## MgSc3In2 in No. 123, (110) surface, 7.5 Å film
SCAN+rVV10 results
electronic DOS in a window of about ±0.2 eV centered on the Fermi energy: 1.205 states/eV per atom

## Mg4RhNi in No. 123, (110) surface, 11.0 Å film
PBEsol results
electronic DOS in a window of about ±0.2 eV centered on the Fermi energy: 0.469 states/eV per atom